Calculated properties

| Compound | Space group | Case | measured | Functional | Remark | Result |
|---|---|---|---|---|---|---|
| Li₂SnGeS₄ | Cm, No. 8 | -1.5% biaxial strain in (100), no Poisson relaxation | - | LAK | doubtful | hole mass (harmonic mean over directions) 0.711 m_e |
| indium orthoarsenate | P2₁/c, No. 14 | - | - | rSCAN | - | hole mass (harmonic mean over directions) 1.601 m_e |
| monoclinic HfO2 | P21/c | -0.75% biaxial strain in the (001) plane | - | DFT-LDA | doubtful | hole mass (harmonic mean over directions) 2.540 m_e |
| SnGeSi4N8 | Pm | -1% uniaxial strain along [100] | - | r2SCAN meta-GGA | - | hole mass (harmonic mean over directions) 1.424 m_e |
| Cs₂InSb | P2₁/m, No. 11 | uniaxial strain ε = +1% along [010] | - | AM05 | - | hole mass (harmonic mean over directions) 1.001 m_e; energy relative to the unstrained cell 0.372 meV/atom; uniaxial stress, positive in tension 0.244 GPa |
| sulfur(IV) oxide | Aea2, No. 41 | pressure: 6 GPa | - | DFT-LDA | - | hole mass (harmonic mean over directions) 1.242 m_e |
| Cs₃NaNb₄O₁₂ | Im3̄m, No. 229 | - | - | AK13 | doubtful | hole mass (harmonic mean over directions) 1.811 m_e |
| Rb₂TiClBr₅ | I4mm, No. 107 | - | - | rSCAN | doubtful | hole mass (harmonic mean over directions) 1.272 m_e |
| C₄H₁₂Si | Pnma, No. 62 | - | - | DFT-LDA | - | hole mass (harmonic mean over directions) 2.058 m_e |
| In₂Ga₃P₄Sb | Cm, No. 8 | uniaxial strain ε = -1.2% along [010] | - | GAM | - | hole mass (harmonic mean over directions) 0.186 m_e |
| Cd2SO4 | P2/c | - | - | rev-vdW-DF2 | - | hole mass (harmonic mean over directions) 0.531 m_e |
| C12H9NOS2 | P21/c | at 2 GPa | - | rVV10 | doubtful: the cell isn't fully relaxed | hole mass (harmonic mean over directions) 1.480 m_e |
| r-BN | R3m | - | - | DFT-LDA | - | hole mass (harmonic mean over directions) 0.893 m_e |
| Pb₄Sn₄SeTe₇ | R3m, No. 160 | - | - | DFT (PBEsol) | doubtful: the gap is so narrow that the bands may be inverted | hole mass (harmonic mean over directions) 0.070 m_e |
| triclinic disilver dimolybdate | - | +1% equibiaxial strain in (100) | - | r²SCAN+rVV10 | doubtful | hole mass (harmonic mean over directions) 1.926 m_e |
| Na₂ZnBr₄ | Cmmm, No. 65 | - | - | BEEF-vdW | doubtful | hole mass (harmonic mean over directions) 2.464 m_e |
| Ruddlesden-Popper dibarium stannate | I4/mmm, No. 139 | uniaxial strain ε = +2% along [110] | - | TASK | doubtful | hole mass (harmonic mean over directions) 1.982 m_e |
| PbH₃Cl | Cmc2₁, No. 36 | - | - | LDA (VWN) | - | hole mass (harmonic mean over directions) 1.663 m_e |
| bismuth trisulfide | P31c, No. 159 | - | - | DFT-LDA | doubtful | hole mass (harmonic mean over directions) 1.122 m_e |
| SrLu2HfO6 | R-3 | +1% biaxial strain in the (0001) plane | - | r2SCAN meta-GGA | doubtful | hole mass (harmonic mean over directions) 3.358 m_e |
| AlGaS2Se | Cmc21 | +1.6% biaxial strain in the (010) plane | - | GLLB-SC | - | hole mass (harmonic mean over directions) 0.959 m_e |
| C₂H₄N₂Se₂ | P2₁/c, No. 14 | - | - | r²SCAN+D3(BJ) | doubtful | hole mass (harmonic mean over directions) 1.281 m_e |
| stannite-type CuMn₂InSe₄ | - | uniaxial strain ε = +1% along [110] | - | r²SCAN+rVV10 | - | hole mass (harmonic mean over directions) 0.727 m_e; largest spin moment on one atom 4.334 μB; energy relative to the unstrained cell 0.387 meV/atom; uniaxial stress, positive in tension 0.509 GPa |
| KBaP | F4̄3m, No. 216 | - | - | AM05 | - | hole mass (harmonic mean over directions) 1.272 m_e |
| BaAu2GeS2Se2 | P21212 | - | - | mBEEF | - | hole mass (harmonic mean over directions) 0.606 m_e |
| cesium hexafluorobromate(V) | R3̄m, No. 166 | uniaxial ε_[0001] = +3%, ε⊥ = 0 | - | r2SCAN meta-GGA | doubtful | hole mass (harmonic mean over directions) 5.854 m_e |
| strontium metaniobate | P3̄1m, No. 162 | -0.8% equibiaxial strain in (0001) | - | mBJ | doubtful | hole mass (harmonic mean over directions) 1.553 m_e |
| Li₆PO₅I | F4̄3m, No. 216 | +1% equibiaxial strain in (001) | - | MS0 | doubtful | hole mass (harmonic mean over directions) 3.223 m_e |
| wurtzite cadmium(II) telluride | - | +1.6% equibiaxial strain in (101̄0) | unstrained CdTe (zincblende, F-43m): hole mass 0.66 m_e (77 K) | r2SCAN meta-GGA | - | hole mass (harmonic mean over directions) 0.243 m_e; energy relative to the unstrained cell 3.093 meV/atom; mean in-plane stress, positive in tension 0.972 GPa |
| Cu₂GaAlS₄ | I4̄, No. 82 | - | - | r2SCAN meta-GGA | - | hole mass (harmonic mean over directions) 0.666 m_e |
| carbon diselenide | P4₂/mnm, No. 136 | pressure: 4.5 GPa | - | HSE06+D3 | doubtful | hole mass (harmonic mean over directions) 0.470 m_e |
| Na₂CdSTe | P3m1, No. 156 | - | - | r2SCAN meta-GGA | - | hole mass (harmonic mean over directions) 0.390 m_e |